Simulation summary

| formula | symmetry | functional | K0 [GPa] |
|---|---|---|---|
| IrV15B16 | Pmm2 | r²SCAN | 291 |
| TiSc2N3 | C2/m | r²SCAN | 240 |
| YHf3N5 | Cmcm | GGA-PBEsol | 219 |
| Ta2MgC3 | C2/m | r²SCAN | 247 |
| PdP4F12 | I-43m | r2SCAN+rVV10 | 13 |
| Ti5B6 | Cmmm | r²SCAN | 226 |
| BeCuO2 | P4_2/mmc | r2SCAN+U | 194 |
| In3AgP2Te2 | P-4m2 | r2SCAN+rVV10 | 56 |